compound, case, theory, transition-state energy referenced to the vapor-phase reactant [eV]
decomposition of adsorbed Mo(PF₃)₆ to adsorbed Mo(PF₃)₅ and adsorbed PF₃ on Mo(110) with 6.8 preadsorbed O atoms per nm², 1.75 nm² cell, RPBE//rev-vdW-DF2, 1.92